Simulation summary

formula, symmetry, theory, lowest optical phonon at the zone centre (negative if imaginary) [cm⁻¹], resistivity from phonons at 300 K (in the basal plane) [μΩ cm], resistivity from phonons at 300 K (along c) [μΩ cm], electron-phonon coupling constant λ, electrons' mean free path at 300 K [nm]
ScAg5Si, P4/mmm, PBEsol, 78.74, 17.07, 20.30, 0.424, 6.628
HfNbN2, "P-3m1, #164", PBEsol, 99.93, 62.00, 39.33, 0.513, 4.422